Computed values

compound  space group  system  theory  result  lab value
BaCa2F6  P-3m1  -  DFT (PBEsol)  cell parameter a 4.034 Å; lattice parameter c 9.787 Å; mass per unit volume 3.990 g/cm^3; mean nearest-neighbor separation 2.354 Å; minimum atomic pair distance r_min 2.273 Å  -
PdCoPt3Ni3  P-4m2  Cu_Pt (next to 4 Ni, 4 Pd and 4 Pt), dopant: Cu, 16.7%  DFT (PBEsol)  cell parameter a 3.684 Å; lattice parameter c 7.411 Å; mean distance between the dopant and its 12 nearest neighbours 2.664 Å; atomic volume change ΔΩ/Ω_0 -1.796 %  -
Al2GaBNP3  Amm2  C_N, 1 of 4 replaced  DFT (PBEsol)  cell parameter a 3.409 Å; lattice constant b 7.116 Å; lattice parameter c 10.25 Å; mean distance between the dopant and its 4 nearest neighbours 1.963 Å; atomic volume change ΔΩ/Ω_0 0.148 %  -
ilmenite-type ZnGeO3  R-3  -  DFT (PBE)  cell parameter a 5.045 Å; lattice parameter c 14.08 Å  a = 4.957, c = 13.86 Å (ilmenite type, high-pressure phase)
413 MAX phase Ti4AlN3  -  Cl_N (site 2 of 2), dopant: Cl, 5.56%  DFT (PBEsol)  cell parameter a 2.990 Å; lattice parameter c 23.42 Å; mean distance between the dopant and its 6 nearest neighbours 2.376 Å; atomic volume change ΔΩ/Ω_0 2.494 %  -
ordered Hf0.5Ti0.5O2  Cm  -  DFT (PBE)  cell parameter a 12.88 Å; lattice constant b 3.895 Å; lattice parameter c 6.817 Å  -
MgBr2  C2/m  -  PBE+D3(BJ)  cell parameter a 6.606 Å; lattice constant b 3.814 Å; lattice parameter c 6.264 Å; mass per unit volume 3.875 g/cm^3; mean nearest-neighbor separation 2.670 Å; mean bond length at the Br site for 3-fold coordination 2.670 Å  MgBr2 (trigonal, P-3m1): density 3.72 g/cm³
BiRuO3  R3c  -  DFT (PBE)  cell parameter a 5.797 Å; lattice parameter c 12.73 Å  -
Au2CuSn3  P63/mcm  Ag_Cu, dopant: Ag, 25%  DFT (PBEsol)  cell parameter a 7.393 Å; lattice parameter c 5.427 Å; mean distance between the dopant and its 8 nearest neighbours 2.783 Å; atomic volume change ΔΩ/Ω_0 1.724 %  -
BiSbSeTe2  Pm  -  r²SCAN+D3(BJ)  cell parameter a 7.366 Å; lattice constant b 4.259 Å; lattice parameter c 10.49 Å; mass per unit volume 6.880 g/cm^3; mean nearest-neighbor separation 2.922 Å; angle between the a and c axes of the conventional cell 102.7 deg  -
ordered Ga0.5Al0.5As0.25Sb0.75  R3m  Sn_Sb (site 3 of 3), dopant: Sn, 16.7%  DFT (PBEsol)  cell parameter a 4.244 Å; lattice parameter c 42.31 Å; mean distance between the dopant and its 4 nearest neighbours 2.681 Å; atomic volume change ΔΩ/Ω_0 0.036 %  -
GeS  R3m  Sb_S, 12.5% Sb doping, -3% biaxial strain in the (0001) plane  DFT (PBE)  cell parameter a 3.684 Å; mean distance between the dopant and its 3 nearest neighbours 2.726 Å; atomic volume change ΔΩ/Ω_0 6.249 %  -
In2GaAs3  P3m1  -  DFT (PBEsol)  cell parameter a 4.197 Å; lattice parameter c 20.79 Å  -
Co2NiAl  I4/mmm  -  DFT (PBEsol)  cell parameter a 3.525 Å; lattice parameter c 7.033 Å  -
hexagonal CdS  -  -  DFT (r2SCAN)  cell parameter a 4.168 Å; lattice parameter c 6.774 Å  a = 4.136, c = 6.713 Å (hexagonal)
TiNbAl6  C2/m  -  DFT (PBEsol)  cell parameter a 9.392 Å; lattice constant b 3.816 Å; lattice parameter c 7.639 Å  -